First-principles data

| compound | space group | case | functional | remark | result |
|---|---|---|---|---|---|
| SiMe2(NMe2)2 adsorbed on a free sheet of graphene | - | intact molecule, surface coverage 0.77 nm^-2 | r²SCAN+rVV10 | - | smallest interatomic distance between non-bonded adsorbate H and surface C atoms 2.80 Å; maximum change in Si–N bond length upon adsorption 0.020 Å |
| gaseous Hf(O)H⁺ | - | triplet, rearranged, cation of: hydridooxohafnium | r²SCAN-D4//ωB97X-D3(BJ) | - | ΔE_elec(singlet − triplet) 0.21 eV |
| IrAl intermetallic | Pm3̄m | Ir randomly substituted for Al, Al-site fraction 6%, overall site fraction 2.8/100 | DFT-PBEsol | a cell changed shape, which a film might not allow | smallest nearest-neighbour separation between aluminum atoms 2.77 Å; minimum interatomic distance r_min for Al-Ir pairs 2.43 Å; smallest nearest-neighbour separation between iridium atoms 2.56 Å |
| a-SiO₂ slab with 4.1 surface OH per nm² | - | reaction O-[C6H15Si]* + MoCl5 → O-MoCl4* + [C6H15Si]Cl at a full inhibitor layer of butyl(dimethylamino)dimethylsilane (bound by SiMe2(nBu)(NMe2) + H* → SiC6H15* + C2H7N; 2.1 per nm²), 1.45 nm² surface unit cell | rev-vdW-DF2//r²SCAN+rVV10 | not checked against measurements; one patch of a glass that a learned potential made; the separated products may be too high; the slab has a lower form | energy of the separated products relative to the separated reactants 0.40 eV |